LaFeNi$_{8}$Ga$_{4}$ (space group I4/mcm) by DFT (r2SCAN) -> net magnetic moment 0.00 μB/atom